Calculated properties

1. amorphous SiO2 with 4.1 OH per nm², reaction Ru(tmm)(CO)3 → Ru(tmm)(CO)2* + CO (Ru(tmm)(CO)3 = tricarbonyl(trimethylenemethane)ruthenium) at a full inhibitor layer of tris(dimethylamino)(methyl)silane (bound by SiMe(NMe2)3 + H* → SiC5H15N2* + C2H7N; 1.4 per nm²), less one molecule per cell,, 1.45 nm² cell: r2SCAN+rVV10 (remark: not checked against measurements; an unconfirmed saddle; one patch of a glass that a learned potential made; the slab has a lower form) transition-state level, with the zero of energy at the separated reactants 1.10 eV, surface reaction barrier starting from the adsorbed state 1.90 eV, transition-state destabilization by the inhibitor (positive if raised), inhibited minus uninhibited surface at their respective best sites 0.07 eV
2. clean (110) surface of tungsten, reaction Hf(NMe2)4 → C8H23HfN4* + H* (by C-H scission; Hf(NMe2)4 = tetrakis(dimethylamido)hafnium) at a full inhibitor layer of 2,2,6,6-tetramethyl-3,5-heptanedione (enol) (bound by Hthd → C11H19O2* + ½ H2; 1.3 per nm²), less one molecule per cell,, 1.48 nm² periodic slab model: r2SCAN+rVV10 (remark: not checked against measurements) transition-state level, with the zero of energy at the separated reactants -2.93 eV, surface reaction barrier starting from the adsorbed state 0.42 eV, transition-state destabilization by the inhibitor (positive if raised), inhibited minus uninhibited surface at their respective best sites 0.69 eV, final-state energy with products adsorbed, relative to reactants at infinite separation -4.12 eV
3. bare TiN(100) surface, reaction Ru(dmbd)(CO)3 → Ru(dmbd)(CO)2* + CO* (Ru(dmbd)(CO)3 = tricarbonyl(2,3-dimethylbutadiene)ruthenium) at a full inhibitor layer of aniline (bound by aniline → C6H6N* + ½ H2; 4.5 per nm²), 1.78 nm² periodic slab model: rev-vdW-DF2//r2SCAN+rVV10 (remark: not checked against measurements; from a constrained structure, not a true saddle; its electronic state is in doubt; the inhibitors move aside, over an unknown barrier) transition-state level, with the zero of energy at the separated reactants 3.91 eV, surface reaction barrier starting from the adsorbed state 4.28 eV, transition-state destabilization by the inhibitor (positive if raised), inhibited minus uninhibited surface at their respective best sites 4.47 eV
4. bare Ru(0001), reaction HfCp(NMe2)3 → C11H22HfN3* + H* (by C-H scission; HfCp(NMe2)3 = (cyclopentadienyl)tris(dimethylamido)hafnium) at a full inhibitor layer of C6H6 (bound by C6H6 → C6H6*; 2.5 per nm²), 1.57 nm² cell: optB88-vdW//r2SCAN+rVV10 (remark: not checked against measurements; the inhibitors move aside, over an unknown barrier) transition-state level, with the zero of energy at the separated reactants 0.57 eV, surface reaction barrier starting from the adsorbed state 1.52 eV, transition-state destabilization by the inhibitor (positive if raised), inhibited minus uninhibited surface at their respective best sites 2.74 eV
5. a-HfO2 slab with 6.7 surface OH per nm², reaction WF6 → WF5* + F*, 1.19 nm² periodic slab model: ωB97M-V//r2SCAN+rVV10 (remark: r2SCAN+rVV10 missed its lab check on barriers; a higher saddle may lie on the way; one patch of a glass that a learned potential made; other bonds change too) transition-state level, with the zero of energy at the separated reactants -1.58 eV
6. a-Al2O3 slab with 7.2 surface OH per nm², reaction O-H* + MoCp2H2 → O-MoH2(C5H5)* + CpH (MoCp2H2 = bis(cyclopentadienyl)dihydridomolybdenum) at a full inhibitor layer of (dimethylamino)trimethylsilane (bound by SiMe3(NMe2) + H* → SiC3H9* + C2H7N; 2.7 per nm²), 1.11 nm² periodic slab model: HSE06-D3(BJ)//r2SCAN+rVV10 (remark: not checked against measurements; from a constrained structure, not a true saddle; one patch of a glass that a learned potential made; the slab has a lower form) transition-state level, with the zero of energy at the separated reactants 4.08 eV, surface reaction barrier starting from the adsorbed state 4.82 eV, transition-state destabilization by the inhibitor (positive if raised), inhibited minus uninhibited surface at their respective best sites 3.43 eV
7. amorphous Si3N4 with 4.3 NH2 and 4.3 NH per nm², reaction RuO4 → RuO4* (in which the surface's Si-N bond parts) at a full inhibitor layer of butylamine (bound by BuNH2 → C4H11N*; 1.7 per nm²), less one molecule per cell,, 1.16 nm² cell: rev-vdW-DF2//r2SCAN+rVV10 (remark: not checked against measurements; a lower path may exist; from a constrained structure, not a true saddle; its edge-sharing tetrahedra may be unusually reactive; one patch of a glass that a learned potential made; the slab has a lower form) transition-state level, with the zero of energy at the separated reactants 1.64 eV, transition-state destabilization by the inhibitor (positive if raised), inhibited minus uninhibited surface at their respective best sites 1.31 eV
8. clean (0001) surface of cobalt, reaction Ru(EtCp)2 → C14H17Ru* + H* (by C-H scission; Ru(EtCp)2 = bis(ethylcyclopentadienyl)ruthenium) at a full inhibitor layer of aniline (bound by aniline → C6H6N* + ½ H2; 2.0 per nm²), less one molecule per cell,, 1.47 nm² periodic slab model: optB88-vdW//r2SCAN+rVV10 (remark: not checked against measurements; an unconfirmed saddle) transition-state level, with the zero of energy at the separated reactants -0.71 eV, surface reaction barrier starting from the adsorbed state 0.48 eV, transition-state destabilization by the inhibitor (positive if raised), inhibited minus uninhibited surface at their respective best sites -0.26 eV
9. amorphous SiO_x (x = 1.75) in a supercell of composition Si40O70, reaction Si-O + H2O → Si-OH + H-O of one molecule with one Si-O bond, minimum from a search over such bonds: rev-vdW-DF2 on r2SCAN+rVV10 geometries (remark: barely checked against measurements; the glass is a bond-switching model; probably about 0.2 eV too low, to judge by coupled cluster on molecules) relative TS energy ΔETS (w.r.t. the gas-phase reactant and guest-free glass) 0.34 eV
10. methyl-terminated OSG (SiCOH) with Me/Si ≈ 0.67 (Si27C18O45H54 cell), reaction Si-O + NH3 → Si-NH2 + H-O of one molecule with one Si-O bond, for one representative 1.61 Å Si–O bond, attacked Si coordinated by 4 O, leaving O by 2 Si, Si–O–Si angle 145°: r2SCAN+rVV10 (remark: barely checked against measurements; the glass is a bond-switching model; probably about 0.2 eV too low, to judge by coupled cluster on molecules) relative TS energy ΔETS (w.r.t. the gas-phase reactant and guest-free glass) 1.59 eV, ΔE‡ relative to the molecule's lowest minimum beside the bond 2.00 eV
11. amorphous Si40C44H60 (SiC:H, [H] = 42 at.%), reaction Si-C + H2 → Si-H + H-C of one molecule with one Si-C bond, at one 1.94 Å bond picked for a low transition state, with the attacked Si bonded to 3 C and 1 Si, and the leaving C to 1 H and 3 Si at angles of 105°, 111° and 112° to the bond: r2SCAN+rVV10 (remark: barely checked against measurements; the glass is a bond-switching model; other bonds change too; probably about 0.2 eV too low, to judge by coupled cluster on molecules) relative TS energy ΔETS (w.r.t. the gas-phase reactant and guest-free glass) 2.00 eV, ΔE‡ relative to the molecule's lowest minimum beside the bond 1.25 eV
12. organosilica glass (SiCOH) with equimolar CH3 and Si (model composition Si22C22O33H66), reaction Si-O + HBr → Si-Br + H-O of one molecule with one Si-O bond, avg. over 3 typical bond sites: r2SCAN+rVV10 (remark: barely checked against measurements; the glass is a bond-switching model; probably about 0.2 eV too low, to judge by coupled cluster on molecules) relative TS energy ΔETS (w.r.t. the gas-phase reactant and guest-free glass) 1.19 eV, ΔE‡ relative to the molecule's lowest minimum beside the bond 1.37 eV